Computed values

* clean Ta(110), surface Ta atom (bonded to H and 10 Ta, and to Si of the adsorbate; level with the adsorbate-free surface's top heavy atom; one of 2 alike) beside the adsorbed product of the step SiH3* → SiH2* + H* (earlier: SiH4 dissociates at its bond to H), adsorption density 0.81 nm⁻²: r2SCAN+rVV10 (remark: the product may have lower forms) internuclear distance of the tantalum-hydrogen bond 1.95 Å, shortest Ta–Ta bond length 2.75 Å, maximum bond distance r_max(Ta–Ta) 3.59 Å, d(Ta–Si_ads) 2.59 Å